According to EAM (force field), NiCu3Al (R3m) has a lowest optical phonon at the zone centre (negative if imaginary) of 51.57 cm⁻¹.